Computed values

hexagonal WC (space group P-6m2, No. 187), WC structure, under uniaxial compressive stress along [10-10] by RPBE (remark: past the first instability in r2SCAN) => true compressive stress (at 16% compressive strain) 99.9 GPa, true compressive stress (at 16.5% compressive strain) 98.4 GPa, true compressive stress (at 17% compressive strain) 97.9 GPa, true compressive stress (at 18% compressive strain) 86.7 GPa